Calculated properties

Within r2SCAN on HSE06 geometries, the F_C–Vac_Si pair in 4H-carborundum (4H polytype, Si(h) and C(k) sites, q = +2, S = 3/2, symmetry ~Cs) (remark: a state with opposed spins is lower; not HSE06's ground state) is found to have a sum of C atomic spin populations of 2.84 electrons, a sum of F atomic spin populations of 0.02 electrons and a sum of Si atomic spin populations of 0.14 electrons.